{"compound": "CdHg2SeTe2", "space_group": "I-4m2", "method": "GGA-PBEsol", "remark": "without LO-TO splitting", "maximum zone-center phonon frequency (no LO-TO splitting) [cm⁻¹]": 157}
{"compound": "CdHgSb4S8", "space_group": "C2/m", "method": "r²SCAN+rVV10", "electron band mass [m0]": 0.30}
{"compound": "ordered Mg0.6Zn0.4S", "space_group": "C2/m", "method": "GGA-PBEsol", "remark": "without LO-TO splitting", "maximum zone-center phonon frequency (no LO-TO splitting) [cm⁻¹]": 313}
{"compound": "Ca2RuIrGaSi", "space_group": "Pmm2", "method": "r²SCAN", "a [angstrom]": 4.268, "lattice parameter b [angstrom]": 4.272, "lattice parameter c [angstrom]": 6.793, "mass density [g/cm^3]": 6.319, "average nearest-neighbor distance ⟨dNN⟩ [angstrom]": 2.621, "shortest Ca nearest-neighbour distance [angstrom]": 2.986}